Calculated properties

[r2SCAN+rVV10] Tl4AlF7 in C2/m: electrons per atom (filled shells, Tl 6s) = 1.7, band centre from the valence band top (filled shells, Tl 6s) = -2.43 eV, electrons per atom (filled shells, Tl 6p) = 0.6, band centre from the valence band top (filled shells, Tl 6p) = -2.96 eV, electrons per atom (filled shells, Al 3p) = 0.6, band centre from the valence band top (filled shells, Al 3p) = -5.15 eV
[HSE06] La₂P₄O₁₃ in C222₁, no. 20: calculated least direct gap = 7.39 eV, calculated band gap with spin-orbit coupling = 7.35 eV
[r2SCAN+rVV10] La₃RuBi in Pm, no. 6, 99Ru Mössbauer spectrum: mean isomer shift against Ru metal = 0.05 mm/s
[r2SCAN+U+rVV10] MoHC₂O₃Cl₆ in P1̄, no. 2: nearest neighbours (H–O) = 0.99 Å, nearest neighbours (C–O) = 1.22 Å, nearest neighbours (C–C) = 1.54 Å, nearest neighbours (Mo–O) = 1.65 Å, nearest neighbours (C–Cl) = 1.76 Å, nearest neighbours (H–Cl) = 2.16 Å
[r2SCAN+rVV10 shifted to the HSE06 gap] TlIn₂NpI₆ in R3, no. 146: refractive index at 589 nm (across c) = 2.25, refractive index at 589 nm (along c) = 2.21
[r2SCAN] Tb₃FeB₇ in Cmcm, no. 63: electrons per atom (filled shells, Tb 5d) = 2.1, band centre from the Fermi level (filled shells, Tb 5d) = -3.31 eV, electrons per atom (filled shells, Fe 3d) = 6.7, band centre from the Fermi level (filled shells, Fe 3d) = -2.11 eV, electrons per atom (filled shells, B 2p) = 2.4, band centre from the Fermi level (filled shells, B 2p) = -3.90 eV
[r2SCAN] La2NiGa6 in Fm-3m: colour CIELAB (L*) = 81, colour CIELAB (a*) = -2, colour CIELAB (b*) = -2, colour CIELAB (C*) = 3
[r2SCAN+rVV10] (NH₄)₄(H₆TeO₆)₂(P₄O₁₂)·2H₂O in P1̄, no. 2: electrons per atom (filled shells, N 2p) = 4.2, band centre from the valence band top (filled shells, N 2p) = -5.98 eV, electrons per atom (filled shells, H 1s) = 0.4, band centre from the valence band top (filled shells, H 1s) = -6.05 eV, electrons per atom (filled shells, P 3p) = 1.2, band centre from the valence band top (filled shells, P 3p) = -5.25 eV
[r2SCAN] Y2RuGe2 in P4/mbm: energy of formation = -0.82 eV/atom
[r2SCAN] CsNbB₂O₆ in Pmn2₁, no. 31: elastic constant (C44) = 7.2 GPa, elastic constant (C55) = 86.3 GPa, elastic constant (C66) = 10.2 GPa
[r2SCAN] Rb₂YIO₆ in R3̄m, no. 166: electrons per atom (filled shells, O 2p) = 5.0, band centre from the valence band top (filled shells, O 2p) = -2.27 eV
[r2SCAN] SrCa₈Pd₆ in R3̄, no. 148: mean Bader basin volume (Sr) = 20.7 Å³, mean Bader basin volume (Ca) = 16.4 Å³, mean Bader basin volume (Pd) = 41.0 Å³
[r2SCAN] Sm₂H₄S in R3̄m, no. 166: mean Bader basin volume (Sm) = 16.6 Å³, mean Bader basin volume (H) = 8.0 Å³, mean Bader basin volume (S) = 24.9 Å³
[r2SCAN + SOC] K₃AsSe₄ in Pnma, no. 62: valence spin splitting = 0.00 meV, valence spin splitting coefficient α = 0.00 eV Å, conduction spin splitting = 0.00 meV, conduction spin splitting coefficient α = 0.00 eV Å
[r2SCAN] Y₂CuGe in Amm2, no. 38: permittivity at 633 nm (ε1) = 1.5, permittivity at 633 nm (ε2) = 17
[r2SCAN] CaPt₃P in I4mm, no. 107: reflectance (450 nm) = 52 %, reflectance (550 nm) = 50 %, reflectance (633 nm) = 57 %, reflectance (650 nm) = 58 %
[r2SCAN+rVV10] La₅Sb₄S in Immm, no. 71: resistivity times mean free path along worst axis = 50.5 ×10⁻¹⁶ Ω m²
[r2SCAN] TiNbCu₂Ge₄ in P4mm, no. 99: elastic constant (C11) = 244 GPa, elastic constant (C12) = 101 GPa, elastic constant (C13) = 92.0 GPa, elastic constant (C33) = 210 GPa, elastic constant (C44) = 100 GPa, elastic constant (C66) = 115 GPa
[r2SCAN] Mg₂Au₄Sn in C2/m, no. 12: resistivity times mean free path along worst axis = 17.9 ×10⁻¹⁶ Ω m²
[HSE06] Sr₂ZnBi₂ in Cmc2₁, no. 36: calculated least direct gap = 0.44 eV, calculated band gap with spin-orbit coupling = 0.00 eV
[r2SCAN] TaV₅C₄ in C2/m, no. 12: calculated band gap = 0.00 eV
[r2SCAN+U] Cs₂Pu₃O₈(TeO₃)₂ in P1̄, no. 2: electrons per atom (filled shells, Te 5s) = 1.3, band centre from the valence band top (filled shells, Te 5s) = -8.33 eV, electrons per atom (filled shells, Te 5p) = 1.9, band centre from the valence band top (filled shells, Te 5p) = -4.17 eV, electrons per atom (filled shells, O 2p) = 4.6, band centre from the valence band top (filled shells, O 2p) = -2.72 eV
[r2SCAN+rVV10] Ag6NbCl12 in R-3: states at the Fermi level per eV per atom of its element (Ag 4d) = 0.66, states at the Fermi level per eV per atom of its element (Nb 4d) = 0.20, states at the Fermi level per eV per atom of its element (Cl 3p) = 0.36
[r2SCAN] SrMg₃SiN₄ in I4₁/a, no. 88: distance to the next valence band = 0.00 eV
[r2SCAN+U] ZnCrO(PO₄) in C2/c, no. 15: electron mass (at 3° from the normal to the bc plane) = 1.3 m_e, electron mass (along b) = 2.9 m_e, electron mass (at 3° from c) = 11 m_e
[r2SCAN] Pd₃Cu₃Al₂ in Pmmm, no. 47: reflectance (450 nm) = 54 %, reflectance (550 nm) = 60 %, reflectance (633 nm) = 63 %, reflectance (650 nm) = 64 %
[r2SCAN] CoPt₄ in I4/mmm, no. 139: states at the Fermi level = 1.04 per eV per atom
[r2SCAN] Ca₂Ir₂Si₂C in C2/m, no. 12: unscreened plasma energy of free electrons = 2.96 eV, least unscreened plasma energy over polarisations = 2.01 eV, lowest plasmon = 16.98 eV, sunlight absorbed by an opaque piece = 53 %, daylight through a 10 nm film = 35 %, width of hyperbolic range = 0.00 eV
[HSE06] NaAgMnI₄ in I4̄, no. 82: calculated band gap = 3.71 eV
[r2SCAN] Ni7Pt5 in Pmmm: resistivity times mean free path along worst axis = 9.40 ×10⁻¹⁶ Ω m², spin polarisation of current = 28 %
[r2SCAN] Ti2Rh5Sn in Pbam: states at Fermi level with spin-orbit coupling = 0.38 per eV per atom
[r2SCAN shifted to the HSE06 gap] LiGdSe2 in I41/amd: refractive index at long wavelengths = 2.51, electronic permittivity = 6.32, refractive index at 589 nm = 2.73, birefringence at long wavelengths = 0.027, birefringence at 589 nm = 0.047, onset of direct absorption at 1 per μm = 2.96 eV